First-principles data

RPBE run on Al adatom on Al/Lu-terminated C15 Al2Lu(110), most stable termination, unreconstructed (remark: the same calculation in r2SCAN missed its lab check on pure metals' adatoms; a lower path may exist; this ideal face wouldn't be stable in equilibrium) finished: migration energy barrier transverse to [-110] = 1.80 eV
RPBE on r²SCAN geometries run on WC [P-6m2], Mo migration by the vacancy mechanism, on W's site, paired with a vacancy of W (remark: not checked against measurements; activation energies built on it missed their lab check) finished: in-plane migration barrier, (001) plane = 3.84 eV, upper limit on the migration energy for diffusion in all three dimensions = 3.86 eV, peak energy of the highest impurity–vacancy exchange step, measured from the most strongly bound impurity–vacancy pair = 3.58 eV
PBEsol run on Al3Ta [I4/mmm], Ta vacancy, D022 structure (remark: the same calculation in r2SCAN missed its lab check on diffusion in compounds; a lower path may exist) finished: in-plane migration energy E_m (⊥ c) = 4.17 eV, Q⊥c (formation plus migration), stoichiometric crystal at 300 °C = 5.46 eV
HSE06 run on alpha-Al2O3, C_i migration, path: the lowest for long-range travel, charge -2 (remark: not checked against measurements) finished: activation energy for migration = 2.09 eV, migration volume ΔV_m = ∂E_m/∂P = 3.4 Å^3, strain derivative of the migration barrier for biaxial strain in the (001) plane (tensile positive) = 35 meV/%, smallest signed change in migration barrier per unit tensile strain over all orientations, uniaxial stress along [100] = -84 meV/%, max. dE_m/dε over orientations (uniaxial stress ∥ [100], tensile ε > 0) = 101 meV/%
r²SCAN run on extra Al atom adsorbed on the terminating Al layer of CsCl-type RuAl(111), most stable termination, unreconstructed (remark: this method missed its lab check on pure metals' adatoms; this ideal face wouldn't be stable in equilibrium; uses lower magnetic states in which it wasn't relaxed) finished: hopping barrier = 0.88 eV
r²SCAN run on Al3Zr [I4/mmm], Zr self-interstitial (Zr_i), Al3Zr-type structure (remark: this method missed its lab check on diffusion in compounds; its lowest form is Zr on Al's site plus Al interstitial; a lower path may exist) finished: activation energy for migration along [001] = 4.53 eV, Q∥c (formation plus migration), stoichiometric crystal at 300 °C = 8.21 eV, E_sp − E_unrec (∥ c), saddle point minus unreconstructed defect = 4.51 eV
PBEsol on r²SCAN geometries run on MoC [P-6m2], Ru_i migration (remark: not checked against measurements) finished: in-plane migration barrier, (001) plane = 1.27 eV, upper limit on the migration energy for diffusion in all three dimensions = 3.25 eV, solution energy at the highest saddle point, relative to bulk Ru = 10.23 eV
PBEsol on r²SCAN geometries run on TaC [Fm-3m], Co migration by the vacancy mechanism, on Ta's site, paired with a vacancy of Ta (remark: not checked against measurements; activation energies built on it missed their lab check) finished: 3D migration barrier = 4.17 eV, peak energy of the highest impurity–vacancy exchange step, measured from the most strongly bound impurity–vacancy pair = 1.18 eV